Computed values

As measured, MgB4 (Pnma) has a density of 2.495 g/cm³ (pycnometry). We ran DFT-r2SCAN on magnesium boride (MgB4) [Pnma] and found that its density is 2.53 g/cm³, its energy above competing phases is -7 meV/atom and its cohesive energy is 5.47 eV/atom.

We ran r2SCAN+U on BaHo2NiO5 [Immm] and found that its density is 8.28 g/cm³ and its energy above competing phases is 9 meV/atom.

When zirconium tantalum nitride (ZrTa2N) [I4/mmm] is calculated with DFT-r2SCAN, the density is 12.37 g/cm³, the energy above competing phases is 22 meV/atom, the cohesive energy is 7.52 eV/atom and the states at Fermi level is 0.40 per eV per atom.

When Li3NiFe4O8 [C2/m] is calculated with r2SCAN+U, the density is 4.87 g/cm³ and the energy above competing phases is 38 meV/atom.